{"compound": "Sr2AuGa7", "space_group": "P-4m2", "method": "DFT-r2SCAN", "mean Bader atomic volume of strontium [Å³]": 19.2, "mean Bader atomic volume of gold [Å³]": 26.4, "mean Bader atomic volume of gallium [Å³]": 20.7}
{"compound": "monoclinic indium sesquiselenide (In2Se3)", "space_group": "C2/m, no. 12", "method": "r2SCAN+rVV10", "mean Bader atomic volume of indium [Å³]": 20.6, "mean Bader atomic volume of selenium [Å³]": 33.8}
{"compound": "LaYMg6", "space_group": "P-6m2", "method": "DFT-r2SCAN", "mean Bader atomic volume of lanthanum [Å³]": 31.5, "mean Bader atomic volume of yttrium [Å³]": 23.3, "mean Bader atomic volume of magnesium [Å³]": 25.9}
{"compound": "monoclinic C20H14OS", "space_group": "P21/m, no. 11", "method": "r2SCAN+rVV10", "mean Bader atomic volume of carbon [Å³]": 10.4, "mean Bader atomic volume of hydrogen [Å³]": 6.7, "mean Bader atomic volume of oxygen [Å³]": 19.4, "mean Bader atomic volume of sulfur [Å³]": 22.4}
{"compound": "RhPd5Zn6", "space_group": "Cmmm", "method": "DFT-r2SCAN", "mean Bader atomic volume of rhodium [Å³]": 16.7, "mean Bader atomic volume of palladium [Å³]": 16.5, "mean Bader atomic volume of zinc [Å³]": 11.0}
{"compound": "orthorhombic tin(II) tetraborate (SnB4O7)", "space_group": "Pmn21, no. 31", "method": "DFT-r2SCAN", "mean Bader atomic volume of tin [Å³]": 18.1, "mean Bader atomic volume of boron [Å³]": 1.2, "mean Bader atomic volume of oxygen [Å³]": 11.4}
{"compound": "BaBe2(BO3)2", "space_group": "C2/c", "method": "DFT-r2SCAN", "mean Bader atomic volume of barium [Å³]": 23.3, "mean Bader atomic volume of beryllium [Å³]": 1.4, "mean Bader atomic volume of boron [Å³]": 1.5, "mean Bader atomic volume of oxygen [Å³]": 14.5}
{"compound": "Pd2Pt5Al", "space_group": "I4/mmm", "method": "DFT-r2SCAN", "mean Bader atomic volume of palladium [Å³]": 14.3, "mean Bader atomic volume of platinum [Å³]": 17.2, "mean Bader atomic volume of aluminum [Å³]": 4.8}